DFT results

compound  method  remark  segregation energy relative to the same defect in bulk TiN (negative = favourable) [eV]
diffusion of the pair of substitutional Cu and a vacancy on Ti sites along the Σ13 (510)[001] symmetric tilt grain boundary in rock-salt TiN  PBEsol  not checked against measurements  -1.29